surface reaction MoO2Cl* → MoOCl* + O* over Si-terminated Mo3Si(110) with a preadsorbed O density of 8.9 per nm², 1.35 nm² cell; RPBE//rev-vdW-DF2 (remark: the layer has a lower arrangement that the search missed; the barrier may be far too high, as the path may not begin at the reactant's lowest pose; the surface itself rearranges; the layer rearranges into a higher form than its reference, and a lower one may exist; the clean surface was searched harder than the layer); transition-state energy relative to that on the clean surface, both referenced to the gas phase: 0.03 eV
step CH3CH2OH* → CH3CHOH* + H* on hfac-precovered Ir(111) (1.9 hfac/nm²), 1.61 nm² cell, hfac: hexafluoroacetylacetonate; RPBE//rev-vdW-DF2 (remark: the barrier may be too high, as the path starts above the reactants' lowest state; the clean surface's cell may differ in width); transition-state energy relative to that on the clean surface, both referenced to the gas phase: 0.46 eV
reaction MoH2Cp2* → MoH2(Cp)* + (Cp)* on Mo(110) precovered with 10.3 CO per nm², 1.75 nm² cell; r2SCAN+rVV10//rev-vdW-DF2 (remark: the same calculation in rev-vdW-DF2 missed its lab check on clean surfaces' barriers; the saddle has no imaginary mode on a rigid slab); transition-state energy relative to that on the clean surface, both referenced to the gas phase: 2.42 eV
reaction Rh(acac)(cod)* → Rh(cod)* + acac* on Rh(211) precovered with 11.2 B per nm², 1.78 nm² cell, acac: acetylacetonate, cod: 1,5-cyclooctadiene; RPBE//rev-vdW-DF2 (remark: the clean surface was searched harder than the layer; it binds differently on the clean surface); transition-state energy relative to that on the clean surface, both referenced to the gas phase: 0.28 eV
reaction Ru(acac)2(CO)2* → Ru(CH3C(O)CC(CH3)O)(acac)(CO)2* + H* on Al-terminated RuAl(100) precovered with 22.3 Ru per nm², 1.61 nm² cell, acac: acetylacetonate; rev-vdW-DF2 (remark: this method missed its lab check on clean surfaces' barriers; the program warned about an electronic state; the search may have missed a lower arrangement of the layer; the clean surface was searched harder than the layer; it binds differently on the clean surface); transition-state energy relative to that on the clean surface, both referenced to the gas phase: -1.12 eV
Langmuir–Hinshelwood step H2O* + Cl* → HCl* + OH* on the (0001) surface of Ru precovered with 5.9 Cl per nm², 1.02 nm² cell; RPBE//rev-vdW-DF2 (remark: the clean surface's value is doubtful); transition-state energy relative to that on the clean surface, both referenced to the gas phase: 0.25 eV
Al(CH3)3Cl* → Al(CH3)3* + Cl* on C-precovered, Al-terminated Al3Ta(110) (8.6 C/nm²), 1.4 nm² cell; optB88-vdW//rev-vdW-DF2 (remark: the same calculation in rev-vdW-DF2 missed its lab check on clean surfaces' barriers; the layer has a lower arrangement that the search missed; the surface itself rearranges; counts from the reactant's rearranged layer; may include a further rebuilding of the surface; the clean surface's value is doubtful); transition-state energy relative to that on the clean surface, both referenced to the gas phase: -0.82 eV
dissociation of adsorbed Si3H8 into adsorbed SiH3SiHSiH3 and H on CO-precovered Co/Si-terminated CoSi(100) (3.4 CO/nm²), 1.17 nm² cell; RPBE//rev-vdW-DF2 (remark: the barrier may be too low, as DFT didn't follow the whole path; the clean surface's value is doubtful; the top lies below the separated reactants or products); transition-state energy relative to that on the clean surface, both referenced to the gas phase: 0.79 eV